formula  symmetry  case  theory  remark  result
Ti₂AlN  No. 194  Cᵢ defect, C on the N site with the host atom pushed off it, p(CH₄) = p(H₂) = 1 bar, assuming no compound formation  PBEsol on rescaled r2SCAN geometries  not checked against measurements; the lowest interstitial has a host atom off its site, which may take a high barrier to reach; in the undisturbed crystal it would dissolve less, bind to vacancies more strongly and perhaps move faster; beyond the dilute limit, so only a formal value  log10 of the equilibrium concentration of dissolved C in atoms per host atom at 800 °C -1.8
IrO₂  No. 136  Cᵢ defect, C on the O site with the host atom pushed off it, p(CH₄) = p(H₂) = 1 bar, assuming no compound formation  RPBE on rescaled r2SCAN geometries  not checked against measurements  log10 of the equilibrium concentration of dissolved C in atoms per host atom at 100 °C -58.0; log10 of the equilibrium concentration of dissolved C in atoms per host atom at 400 °C -29.9; log10 of the equilibrium concentration of dissolved C in atoms per host atom at 800 °C -16.6